First-principles data

crystal & symmetry & system & theory & remark & result \\
\hline
tetragonal (P42/nmc) ZrO2:Gd with Gd at a cation-site fraction of 6.25% and compensating V_O at an O-site fraction of 1.56% & - & polar-phase (001) in-plane lattice, ε∥ = -2%, this phase in its lowest-energy epitaxial orientation, single quasirandom Zr30Gd2O63 supercell & HSE06 on r²SCAN+rVV10 geometries & not checked against measurements; 4f levels left out & highest filled level relative to the polar Pca21 film's (aligned at the anions) -0.08 eV; lowest empty level relative to the polar Pca21 film's (aligned at the anions) 0.39 eV \\
aminated m-HfO2(001) (3.8 bridging NH2/nm², 3.8 bridging OH/nm²) & - & etch step HCl(g) → Cl (on 1 Hf) + H (on 1 O) (HCl splitting its H-Cl bond, starting over Hf and O), 1.06 nm² slab cell & r²SCAN+rVV10 & not checked against measurements; no saddle was found; the surface is metastable, as it has a lower form & activation barrier (from the start of the path) 0.00 eV \\
low-density amorphous structure of InGaZnO4 at 5.24 grams per cubic centimetre & - & Zn atom (bonded to 4 O; 3.32 Å from the defect) at an O vacancy holding one H (charge +1; as H on metal; the missing O was bonded to 2 Ga and 2 Zn; nearest metals Ga at 1.8 Å, Ga at 1.9 Å, Zn at 2.6 Å, Zn at 3.3 Å and Zn at 3.6 Å) & r2SCAN & such values missed their lab check; a learned potential made the glass; the sign means little, as η is near 1 & quadrupole coupling C_Q of ⁶⁷Zn 38.5 MHz; field-gradient asymmetry η 0.91 \\
gas-phase dissociative ionization e⁻ + GeMeBr2 → GeMeBr + Br⁺ + 2 e⁻ & - & - & r²SCAN-D4//ωB97X-D3(BJ) & not checked against measurements & thermochemical threshold energy at 0 K 14.12 eV \\
amorphous 5:1:3 indium-gallium-zinc oxide & - & In atom (neighbours O at 2.15, 2.25, 2.31, 2.38 and 2.43 Å; H at 1.85 Å; nearest metal Zn at 2.90 Å; 1.74 Å from the defect) at an O vacancy holding one H (charge -1; as H on metal; the missing O was bonded to 3 In and 1 Zn; nearest metals In at 1.7 Å, Zn at 2.1 Å, In at 2.5 Å, In at 2.6 Å and In at 3.4 Å) & HSE06 on r²SCAN geometries & such values missed their lab check, which had only other elements; a learned potential made the glass; it may ionize in a larger cell; metals trap two of the electrons, and in HSE06 such forms are almost never as stable as charge +1 & quadrupole coupling C_Q of ¹¹⁵In 283 MHz; field-gradient asymmetry η 0.46 \\
solid Ni(C12H28NP2STe)2 (C12H28NP2STe has SMILES CC(C)P(=S)(N=P([Te-])(C(C)C)C(C)C)C(C)C) & - & molecular solid, space group: P-1, formula units per primitive cell: 1 & rev-vdW-DF2 & this method missed its lab check on differences between like compounds & change in zero-point energy on sublimation -4.2 kJ/mol \\
Co(NO) on Co(0001) & - & - & rev-vdW-DF2 & this method missed its lab check; a ligand is bound by another atom than usual & formation energy (against Co(s), NH3(g), H2O(g) and H2(g)) 2.64 eV \\
the gas-phase dissociative electron attachment e⁻ + 4-NCC6H4NH2 → C7H4N⁻ (SMILES N#Cc1cc[c]cc1) + NH2 & - & parent molecule: 4-aminobenzonitrile & B2GP-PLYP-D3(BJ)//ωB97X-D3(BJ) & not checked against measurements & thermochemical threshold energy at 0 K 2.76 eV \\
polar orthorhombic (Pca21) ZrO2 with Mg on 3.12% of the cation sites and compensating vacancies on 1.56% of the O sites & - & (111) film at +3% biaxial strain, one quasi-random Zr31MgO63 cell & PBEsol & not checked against measurements; the polar phase is strongly distorted & mean static permittivity (at fixed strain) 34.5; static permittivity normal to the film (at fixed strain) 36.9; mean optical permittivity 5.40; static permittivity along the long axis a (at fixed strain) 22.7; static permittivity along b (at fixed strain) 38.3; static permittivity along the polar axis c (at fixed strain) 42.5 \\
bare Cu(100) & - & reaction aniline → NHPh* + H* (by N-H scission), 1.01 nm² cell, gas at 10 Pa & transition-state theory on r²SCAN+rVV10 & this method missed its lab check on sticking probabilities; assumes that the H is carried off & log10 of the net rate per site in s⁻¹, ignoring competing reactions (150 °C) 1.0; log10 of the net rate per site in s⁻¹, ignoring competing reactions (250 °C) 2.9; log10 of the net rate per site in s⁻¹, ignoring competing reactions (350 °C) 2.6; log10 of the net rate per site in s⁻¹, ignoring competing reactions (450 °C) 2.2 \\
Ga2O3 (amorphous) & - & O vacancy (charge +1; the missing O was bonded to 4 Ga; nearest metals Ga at 1.7 Å, Ga at 2.1 Å, Ga at 2.2 Å, Ga at 2.3 Å and Ga at 3.3 Å) & HSE06 & not checked against measurements; a learned potential made the glass & energy relative to the mean of the two neighbouring charge states (positive if this form is never stable) 0.91 eV \\
aluminium nitride (AlN) & - & V_{Al}, energetically preferred configuration in each charge state & HSE06 & not checked against measurements & lowest principal value of the elastic dipole (positive if it expands the crystal) (charge -3, Fermi level at the valence band top) -12.7 eV; middle principal value of the elastic dipole (positive if it expands the crystal) (charge -3, Fermi level at the valence band top) 22.8 eV; highest principal value of the elastic dipole (positive if it expands the crystal) (charge -3, Fermi level at the valence band top) 22.8 eV \\
4H-SiC(0001), with one OH on each top Si atom & - & surface O atom (bonded to H and Si, and to Zr of the adsorbate; donating an H bond to O; level with the adsorbate-free surface's top heavy atom; one of 2 alike) beside reacted Zr(NMe2)4 (turned into C8H26N4Zr (with H2 from the slab, on O)), coverage 1.02 per nm² & HSE06 ΔSCF on r²SCAN+rVV10 geometries & its lab check passed, but had no case like this; an idealized termination; other products may be lower & core-level O 1s binding energy (from the vacuum level of the adsorbate-free surface, calibrated to one measured line) 537.04 eV \\
a 3-atom Mo cluster on bare Si(100), with buckled dimers (p(2×2)) & - & lowest flat-lying form & r²SCAN+rVV10 & an atom lies within the surface; the flat form isn't level & shortest Mo-Mo distance within the cluster 2.24 Å; shortest distance to a surface Si atom 2.51 Å; net Bader charge on the cluster 1.02 e; net Hirshfeld spin moment on the cluster 0.2 μB; adhesion energy against the free cluster frozen in this shape (positive if bound) 9.82 eV \\
Si–N bond cleavage by H3PO4 together with H3O⁺ in the silicon nitride cluster model SiF3-NHSiH3 in aqueous solution & - & explicit solvation by 3 extra waters, 1 molar etchant in preassociated form, associative channel & LC-ωPBE-D3(BJ)/SMD//B3LYP-D4 & this method missed its lab check & Gibbs energy of the reactant complex relative to the separated reactants (25 °C) 27.9 kJ/mol; Gibbs energy of the first intermediate relative to the separated reactants (adduct, 25 °C) 11.9 kJ/mol; Gibbs energy of the second transition state relative to the separated reactants (H transfer, 25 °C) 23.4 kJ/mol; Gibbs energy of the second intermediate relative to the separated reactants (adduct, 25 °C) -18.3 kJ/mol; Gibbs energy of the third transition state relative to the separated reactants (Si-O forms and H transfer, 25 °C) -8.0 kJ/mol; Gibbs energy of the third intermediate relative to the separated reactants (adduct, 25 °C) -45.7 kJ/mol \\
solid Ga(C8H14NO)(NMe2)2 (C8H14NO has SMILES CC([O-])=CC(C)=NC(C)C) & - & molecular crystal, space group P21/c, 4 formula units per primitive cell & r²SCAN+rVV10//rev-vdW-DF2 & the same calculation in rev-vdW-DF2 missed its lab check on differences between like compounds & static sublimation energy (no vibrations) 127.8 kJ/mol; sublimation enthalpy at 298 K (estimated as the static energy minus 2RT) 122.9 kJ/mol \\
hydroxylated (-111) surface of monoclinic ZrO2, with 4.5 bridging OH groups per nm² & - & reaction C5H7O2* + H* → Hacac at a full inhibitor layer of acetylacetone (enol) (bound by Hacac + OH* → C5H7O2* + H2O; 3.0 per nm²), in-plane cell area 1.33 nm² & transition-state theory on ωB97M-V//r²SCAN+rVV10 & r2SCAN+rVV10 missed its lab check on layers' densities and losses; a higher saddle may lie on the way; from a constrained structure, not a true saddle; with estimated vibrations & Arrhenius activation energy of the forward reaction (250 °C) 3.09 eV; log10 of the rate constant of the forward reaction in s⁻¹ (250 °C) -16.3 \\
monoclinic HfO2(010) between TiN(001) electrodes & - & O atom (bonded to 2 Hf at 1.94 to 2.00 Å with an angle of 114°; 2.5 Å from the defect's centre; 4.5 Å into the monoclinic HfO2(010) from the electrode's outer plane) at an O vacancy (4.2 Å into the monoclinic HfO2(010) from the electrode's outer plane) in a stack & r2SCAN & one small model of the interface; the stack has a lower, rebuilt form; atoms move off their sites & Bader charge of O (ground state) -1.26 e \\
the reaction Rh(CH3C(O)CHC(CH2)O)(acac)2* → Rh(acac)2* + CH3C(O)CHC(CH2)O* on Rh(211) & - & acac: acetylacetonate & optB88-vdW//rev-vdW-DF2 & the same calculation in rev-vdW-DF2 missed its lab check & activation barrier from the adsorbed reactant 0.81 eV \\
the gas-phase dissociative electron attachment e⁻ + AlH(NMe2)2 → Al(NMe2)2 + H⁻ & - & - & B2GP-PLYP-D3(BJ)//ωB97X-D3(BJ) & not checked against measurements & thermochemical threshold energy at 0 K 3.13 eV \\
clean InP(110) & - & reaction H2S(g) → SH* + H* (dissociative adsorption; SH goes to the In atom and H to the P atom) at two bonded surface atoms (bare In and bare P), 1.47 nm² cell & r²SCAN+rVV10 & this method missed its lab check on barriers & activation barrier (from the adsorbed state) 0.86 eV; transition-state energy (relative to the separated reactants) -0.03 eV; reverse barrier 1.12 eV \\
capacitor at V = 0 (film: wurtzite GaN (0001), both electrodes: TaN (111) with N termination) & - & thickness 8 cation planes, B1-TaN strained in plane to the ferroelectric, atomically sharp interfaces, monodomain & self-consistent HSE06 on r²SCAN+rVV10 geometries & the same calculation in HSE06 missed its lab check; an electrode reconstructed; in GaN, electron barriers came out too high and hole barriers too low; a hybrid is unreliable in the metal & electron barrier (interface that the polarization points away from) 1.77 eV; electron barrier (interface that the polarization points toward) 1.27 eV; hole barrier (interface that the polarization points away from) 1.50 eV; hole barrier (interface that the polarization points toward) 1.99 eV \\
α-trisilicon tetranitride & #159 & Ta_{i}, at the chemical-potential limit giving the lowest formation energy, Δμ(Ta) = -0.8 eV (elemental reference) & r²SCAN with HSE06 band edges & a lower state may be missing; an unsure finite-size correction; not checked against measurements & formation energy with Fermi level at valence band top (charge +4) -1.64 eV; formation energy with Fermi level at valence band top (charge +3) -1.61 eV; formation energy with Fermi level at valence band top (charge -4) 30.36 eV; formation energy with Fermi level at valence band top (charge -5) 35.94 eV \\
Wulff shape of rutile (P42/mnm) TiO2 & - & with water at a chemical potential of -1.5 eV from a free molecule's energy at 0 K, built from the faces (001), (100), (101), (110) & r²SCAN+rVV10 & not checked against measurements & area share of the (110) faces 62 %; area share of the (101) faces 32 %; area share of the (100) faces 6 %; area share of the (001) faces 1 % \\
amorphous 1:1:2 indium-gallium-zinc oxide & - & O atom (of a hydroxyl; neighbours Zn at 1.93 Å (which has 4 O), Zn at 2.05 Å (5 O), Zn at 2.06 Å (4 O); H at 0.984 Å; 0.98 Å from the defect) at interstitial H (charge +1; as a hydroxyl; nearest metals Zn at 2.3 Å, Zn at 2.6 Å, Zn at 2.6 Å, In at 2.7 Å and In at 2.8 Å) & LAK with a full core hole on r²SCAN geometries & such values missed their lab check; a learned potential made the glass & shift of the onset of the O K-edge absorption (relative to the same atom without the defect) 1.96 eV; shift of the centroid of the O K-edge absorption (relative to the same atom without the defect) 0.97 eV \\
freestanding (101)-oriented Hf0.5Zr0.5O2 thin film 8 cation layers thick, cut from the ferroelectric orthorhombic Pca2_1 phase & - & polar direction c, Hf/Zr/Hf/Zr plane sequence, each surface loses 2 O per 37 Å² cell and gains 2 F per O lost & one-shot HSE06 on r²SCAN+rVV10 orbitals and geometries & this method missed its lab check; it may have no barrier to the lower form; only metastable; the k-mesh can miss a band edge & ionisation energy (from the bulk band edge, polarization's positive face) 8.70 eV; ionisation energy (from the bulk band edge, polarization's negative face) 10.51 eV \\
gas-phase reaction HCl → Cl + H & - & - & a collision-limit estimate on ωB97M-V//PBE0-D3(BJ) with Lindemann falloff & not checked against measurements & log10 of an upper bound on the rate constant in s⁻¹ (300 °C, in 100 Pa of N2) -32.0 \\
the reaction cyclo[C(CH2CH3)(SiCl2)CHCHCHCH]* → cyclo[C(CH2CH3)(SiCl)CHCHCHCH]* + Cl* on Ni/Si-terminated NiSi(111) & - & - & harmonic transition-state theory on RPBE//rev-vdW-DF2 & the saddle has no imaginary mode on a rigid slab; the barrier may be too low, as DFT didn't follow the whole path & log10 of the forward rate constant in s⁻¹ (200 °C) 10.5; log10 of the forward rate constant in s⁻¹ (300 °C) 10.9; log10 of the forward rate constant in s⁻¹ (400 °C) 11.1 \\
SiH3(NMe2) adsorbed on bare α-quartz SiO2(0001), closed by siloxane bridges & - & molecular adsorption, coverage 0.70 nm⁻² & r²SCAN+rVV10 & - & net Bader charge on the adsorbate 0.03 e; vacuum level shift on adsorption -0.08 eV \\
a 3-atom Ru cluster on bare wurtzite ZnO(10-10) & - & lowest flat-lying form & r²SCAN+rVV10 & the flat form isn't level & shortest Ru-Ru distance within the cluster 2.31 Å; shortest distance to a surface O atom 2.10 Å; net Bader charge on the cluster 0.48 e; net Hirshfeld spin moment on the cluster 5.9 μB; adhesion energy against the free cluster frozen in this shape (positive if bound) 4.91 eV \\
tetragonal Ca2 Li2 O10 Ta3 & #139 & r2SCAN-optimized geometry & PBEsol & - & product ρλ of resistivity and mean free path (constant mean free path, along a) 28.7 ×10⁻¹⁶ Ω m²; product ρλ of resistivity and mean free path (constant mean free path, along c) 625 ×10⁻¹⁶ Ω m²; product ρλ of resistivity and mean free path (constant mean free path, from the conductivity's mean over directions) 42.1 ×10⁻¹⁶ Ω m² \\
a-InZnO (In:Zn = 1:1) & - & O atom (neighbours Zn at 1.93 Å (which has 4 O), Zn at 1.97 Å (3 O), In at 2.18 Å (5 O), In at 2.34 Å (5 O); 2.77 Å from the defect) at an O vacancy (charge 0; the missing O was bonded to 2 In and 1 Zn; nearest metals Zn at 1.7 Å, In at 1.7 Å, In at 2.1 Å, In at 3.2 Å and In at 3.4 Å), spectrum broadened by 1 eV, photon energies calibrated using the experimental ZnO peak & LAK with a full core hole on r²SCAN geometries & not checked against measurements; a learned potential made the glass & peak cross-section of the O K-edge absorption (1st of 4 peaks) 0.89 Mb; peak cross-section of the O K-edge absorption (2nd of 4 peaks) 0.68 Mb; peak cross-section of the O K-edge absorption (3rd of 4 peaks) 0.79 Mb; peak cross-section of the O K-edge absorption (4th of 4 peaks) 0.52 Mb \\